ωB97M-V/SMD//B3LYP-D4 predicts that the wet-etch step in which aqueous Cl⁻ breaks the Ga-O bond of the Ga2O3 cluster model Ga(OH)2(H2O)-OGa(OH)2(H2O) (3 extra explicit H2O, [etchant] = 1 M, incoming ligand coordinates to the metal first) (remark: this method missed its lab check; the change with temperature is unreliable; the metal has fewer neighbors than in many solids, so may react far more easily than its film; the metal may hold too few waters; ωB97M-V's barriers on metals are below measured ones; forms with a further bridge, which can be much lower, were left out) has an effective activation Gibbs energy at 80 °C (maximum rise above the lowest preceding minimum, reactants included) of 26.4 kJ mol⁻¹ and a per-bond log10 TST rate (rate in s⁻¹) for 1 M etchant at T = 80 °C of 9.0.
LDA + Landauer transport predicts that Co substituting for Al at the (211) twin boundary in θ-CuAl2 (solute coverage of 2.71 nm⁻²) (remark: the same calculation in r2SCAN missed its lab check on pure metals' clean boundaries; may include another fault beside the boundary; what a magnetic solute adds depends strongly on the functional; the functionals differ on the solute's moment; may not be converged; its magnetic state is unsure) has a RA of the spin-up channel alone of 2.58 fΩ m² and a spin-down channel area-specific resistance of 2.58 fΩ m².
transition-state theory on ωB97M-V//r2SCAN+rVV10 gives the reaction O-H* + MoOF4 → O-MoOF3* + HF on amorphous HfO2 with 6.7 OH per 100 Å² of surface (1.19 nm² supercell, gas pressure 10 Pa) (remark: r2SCAN+rVV10 missed its lab check on sticking probabilities; includes a rearrangement of the surface; one patch of a glass that a learned potential made; the adsorbed molecule has a nearly broken bond; the products lie above the transition state; the saddle covers only part of the step) an Arrhenius activation energy E_a with the adsorbed state as initial state, T = 250 °C of 0.94 eV and a log10 of the surface reaction rate constant relative to the adsorbed state, k in s⁻¹, T = 250 °C of 3.8.
transition-state theory on r2SCAN+rVV10 predicts that the reaction Mo(C6H6)* + H2 → MoH(C6H6)* + H* (with that H on an atom that held the fragment, with further changes of bonds) on amorphous Si3N4 with 4.3 NH2 and 4.3 NH per nm², carrying the product of Mo(C6H6)2 → Mo(C6H6)* + C6H6 (1.16 nm² supercell, gas pressure 10 Pa) (remark: not checked against measurements; a lower path may exist; its edge-sharing tetrahedra may be unusually reactive; one patch of a glass that a learned potential made; other bonds change too; the precursor's own reaction is doubtful; the slab has a lower form) has a log10 of the reverse rate constant in s⁻¹ at 250 °C of 1.3.
rev-vdW-DF2 predicts that Rh(acac)(cod) adsorbed on Rh(211) precovered with 11.2 H per nm² (1.78 nm² cell, acac: acetylacetonate, cod: 1,5-cyclooctadiene) has a shortest Rh-Rh bond length at the adsorbate/surface interface of 3.04 Å, a shortest interfacial C–Rh bond, adsorbate C to surface Rh of 2.15 Å, a shortest interfacial O–Rh bond, adsorbate O to surface Rh of 2.07 Å, a longest C-C bond length in the adsorbate of 1.54 Å, a longest rhodium-oxygen bond length in the adsorbate of 2.14 Å and a longest carbon-oxygen bond length in the adsorbate of 1.37 Å.
ωB97M-V//r2SCAN+rVV10 gives Hf(NEt2)4 adsorbed on bare Cu2O(111) (adsorbed as the whole molecule, 0.81 per square nanometre) (remark: not checked against measurements) an E_ad (negative values indicate attraction to the surface) of -3.55 eV.
r2SCAN gives an O atom (bonded to 2 Ga and 1 Zn; to 1 In, 2 Ga and 1 Zn without the defect; 2.75 Å from the defect) at an O vacancy holding one H (charge +1; as H on metal; the missing O was bonded to 2 Ga and 1 Zn; nearest metals Ga at 1.9 Å, Zn at 1.9 Å, Ga at 2.4 Å, Ga at 2.4 Å and Ga at 3.4 Å) in amorphous phase of In-Ga-Zn-O with 2:1:1 cation stoichiometry (remark: such values missed their lab check; a learned potential made the glass) an electric quadrupole coupling constant C_Q of the O-17 nucleus of -3.36 MHz and an asymmetry parameter η of the electric field gradient tensor of 0.69.
HSE06 gives Sc at an interstitial site (Sc_i) in Si (charge +2, spin 1/2, about C3v symmetry, nucleus: Si with 4 Si at 2.36 Å, 4.53 Å from the atom with the most spin, mean of 3 alike) a local spin population from Voronoi analysis of 0.006 electrons, a spin-up minus spin-down s occupation in the atom's PAW sphere of 0.002 electrons and an integrated p spin density inside the atomic PAW sphere of 0.001 electrons.
HISS predicts that Ir at an interstitial site (Ir_i) in corundum (Al2O3) (total magnetic moment 1 μB for q = +2 and 0 μB for q = +1) has a configuration coordinate displacement ΔQ for the +2/+1 transition of 4.64 amu^½ Å and a peak atomic displacement for the +2/+1 charge-state pair of 0.29 Å.
LAK ΔSCF on r2SCAN geometries gives a Ga atom (neighbours O at 1.80, 1.82 and 1.87 Å; H at 1.69 Å; nearest metal Zn at 3.08 Å; 1.69 Å from the defect) at an O vacancy holding two H (charge +2; as one H on metal and a hydroxyl; the missing O was bonded to 2 Ga and 1 Zn; nearest metals Ga at 1.8 Å, Ga at 1.9 Å, Zn at 2.3 Å, Zn at 2.7 Å and Zn at 3.6 Å) in amorphous Ga-Zn oxide (Ga:Zn = 1:2) (remark: not checked against measurements; a learned potential made the glass; without the cell's charged background, about 0.2 eV higher per unit of positive charge) a Ga 2p core-level shift (CLS) from the mean Ga binding energy in the pristine film of 0.97 eV.
a collision-limit estimate on r2SCAN-D4//PBE0-D3(BJ) predicts that the gas-phase reaction GeF(OH)3 → GeF(OH)2 + OH (remark: not checked against measurements) has a log10 k_∞ (s⁻¹), upper bound, 200 °C of -27.8, a log10 k_∞ (s⁻¹), upper bound, 300 °C of -19.9 and a log10 k_∞ (s⁻¹), upper bound, 400 °C of -14.3.
r2SCAN with HSE06 band edges predicts that Pt at an interstitial site (Pt_i) in GaN (gallium nitride) (under the most favourable growth conditions for the dopant, Δμ_Pt = -1.36 eV relative to the elemental phase) (remark: a lower state may be missing; an unsure finite-size correction; not checked against measurements) has a formation energy in the +4 charge state with the Fermi level at the valence band maximum of 5.96 eV and a formation energy in the +3 charge state with the Fermi level at the valence band maximum of 6.19 eV.
optB88-vdW//r2SCAN+rVV10 predicts that the reaction [C4H8O]H* + HfCl4 → [C4H8O]HfCl3* + HCl at a full inhibitor layer of butanal (bound by butanal + H* → C4H9O*; 3.0 per nm²) on hydroxylated monoclinic ZrO2(-111) facet bearing 4.5 bridging OH groups per square nanometer (lateral cell area: 1.33 nm²) (remark: not checked against measurements; an unconfirmed saddle) has an E_TS relative to the separated reactants of -1.16 eV and a transition-state energy relative to the adsorbed state of 0.24 eV.
r2SCAN predicts that a Zn atom (neighbours O at 1.96, 2.02, 2.07 and 2.29 Å; H at 1.72 Å; nearest metal Zn at 2.75 Å; 1.72 Å from the defect) at an O vacancy holding two H (charge +1; as two H on metals; the missing O was bonded to 4 Zn; nearest metals Zn at 1.8 Å, Zn at 1.9 Å, Zn at 2.3 Å, Zn at 2.4 Å and Zn at 3.1 Å) in amorphous In-Zn oxide (In:Zn = 1:5) (remark: a learned potential made the glass; the structure isn't a minimum in HSE06; the isotropic part lacks core polarization; this form is never the stable one in HSE06) has a Fermi contact term a_iso for ⁶⁷Zn of -37.8 MHz, a smallest-magnitude principal value of the ⁶⁷Zn hyperfine tensor of -26.7 MHz, an intermediate-magnitude ⁶⁷Zn A-tensor principal component of -33.4 MHz and a largest-magnitude ⁶⁷Zn A-tensor principal component of -53.3 MHz.
HSE06 predicts that O-deficient site (V_O) with added F close to the a-HfO2/a-In2O3 interface (a-In2O3 side of interface 1, d = 0.6 Å) (remark: one site in one model; a lower structure may be missing; not checked against measurements) has a defect passivation energy, F2 molecule reference, mid-gap Fermi level of amorphous In2O3 (negative = energy released) of -2.79 eV and a ΔE_pass for HF → passivated defect + 1/2 H2, E_F at midgap of a-In2O3 (negative = exothermic) of 0.11 eV.
DD-PBE0 on HSE06 geometries gives Mn on In's site in bixbyite In2O3 [Ia-3] (charge 0, spin 2, on the In site with 6 O at a mean 2.19 Å, about C2 symmetry, nucleus: Mn with 6 O at 1.93 to 2.30 Å, part of the defect and with the most spin) a local spin population from Voronoi analysis of 3.871 electrons.